crystal; space group; system; method; remark; result
α-Al2O3; R-3c; Hf on Al's site next to a vacancy of Al, charge +2, spin 2, about C1 symmetry; r2SCAN on HSE06 geometries; the ground state is unsure; "total spin population on the Al atoms -0.06 electrons; total spin population on the Hf atoms 0.00 electrons; total spin population on the O atoms 4.07 electrons"
AlN; -; Ge incorporated on the Al sublattice paired with Hf incorporated on the Al sublattice (Ge_Al–Hf_Al), +1 charge state, S = 1/2, symmetry close to C1; PBEsol on HSE06 geometries; this charge is never the stable one; "total spin population on the Al atoms 0.17 electrons; total spin population on the Ge atoms 0.21 electrons; total spin population on the Hf atoms 0.17 electrons; total spin population on the N atoms 0.45 electrons"
GaN; -; Al incorporated on the Ga sublattice paired with Cd incorporated on the Ga sublattice (Al_Ga–Cd_Ga), charge state 0, total spin 1/2, point group approx. Cs; PBEsol on HSE06 geometries; -; "total spin population on the Al atoms 0.00 electrons; total spin population on the Cd atoms 0.03 electrons; total spin population on the Ga atoms 0.01 electrons; total spin population on the N atoms 0.96 electrons"
HfZrO4; Pc; Al on Zr's site next to Ga on Hf's site, polar orthorhombic phase, Hf and Zr in alternate (001) planes, charge -1, spin 1/2, about C1 symmetry; HSE06 hybrid DFT; this charge is never the stable one; "total spin population on the Al atoms -0.01 electrons; total spin population on the Ga atoms 0.00 electrons; total spin population on the Hf atoms 0.00 electrons; total spin population on the O atoms 1.02 electrons; total spin population on the Zr atoms -0.01 electrons"
monoclinic ZrO2; P21/c; Al on Zr's site next to N on O's site, charge +1, spin 1/2, on the O site with 3 Zr at a mean 2.09 Å, about C1 symmetry; r2SCAN on HSE06 geometries; this charge is never the stable one; "total spin population on the Al atoms 0.00 electrons; total spin population on the N atoms 0.78 electrons; total spin population on the O atoms 0.22 electrons; total spin population on the Zr atoms 0.00 electrons"
zircon-type HfSiO4; -; Al incorporated on the Si sublattice paired with Y incorporated on the Hf sublattice (Al_Si–Y_Hf), charge state -1, total spin 1/2, point group approx. Cs; PBEsol on HSE06 geometries; -; "total spin population on the Al atoms -0.01 electrons; total spin population on the Hf atoms -0.02 electrons; total spin population on the O atoms 1.03 electrons; total spin population on the Si atoms 0.00 electrons; total spin population on the Y atoms 0.00 electrons"
Si; -; substitutional Al impurity paired with a substitutional Te impurity (Al_Si–Te_Si), 0 charge state, S = 1/2, near-C3v symmetry; PBEsol on HSE06 geometries; the cell is far too small for this state; "total spin population on the Al atoms 0.02 electrons; total spin population on the Si atoms 0.95 electrons; total spin population on the Te atoms 0.03 electrons"
β-Si3N4; -; Al incorporated on the Si sublattice paired with a Si-on-N antisite (Al_Si–Si_N), charge state +1, total spin 1/2, N site with CN = 3 (avg. N–Si 1.73 Å), point group ≈ C1; DD-PBE0 on HSE06 geometries; this charge is never the stable one; "total spin population on the Al atoms 0.10 electrons; total spin population on the N atoms 0.32 electrons; total spin population on the Si atoms 0.58 electrons"
HfO2; Pca21; Al on Hf's site next to interstitial H, charge -1, spin 1/2, about C1 symmetry; DD-PBE0 on HSE06 geometries; "this charge is never the stable one; the electron may be partly the host's own"; "total spin population on the Al atoms 0.00 electrons; total spin population on the H atoms 0.01 electrons; total spin population on the Hf atoms 0.63 electrons; total spin population on the O atoms 0.36 electrons"